{"formula": "Ag₂CuAl₅", "sg": "Cmmm", "case": "under biaxial strain of -0.75% in the (010) plane", "xc": "EAM (force field)", "volume [Å³/atom]": 16}